Cu2Se3SiTeZn (space group Cm), (010) slab by DFT-r2SCAN → non-dissociative CH4 adsorption energy with the r2SCAN functional -0.11 eV
IrRuY2 (space group P4/mmm), (102) slab by DFT-r2SCAN → non-dissociative CH4 adsorption energy with the r2SCAN functional -0.13 eV
MoN2Y (space group Pnma), (103) slab by DFT-r2SCAN → non-dissociative CH4 adsorption energy with the r2SCAN functional -0.09 eV
MgMn5O6 (space group P21), (001) slab by DFT-r2SCAN → non-dissociative CH4 adsorption energy with the r2SCAN functional -0.18 eV
InIrLu (space group P-62m), (11-21) slab by DFT-r2SCAN → non-dissociative CH4 adsorption energy with the r2SCAN functional -0.18 eV
Y8Zr4Co5Al (space group Immm), (010) surface by DFT-r2SCAN → non-dissociative CH4 adsorption energy with the r2SCAN functional -0.24 eV
FeSi-type OsSi, (100) slab by DFT-r2SCAN → non-dissociative CH4 adsorption energy with the r2SCAN functional -0.29 eV
Sr2IrVO6 (space group I4/m), (001) surface by DFT-r2SCAN → non-dissociative CH4 adsorption energy with the r2SCAN functional -0.28 eV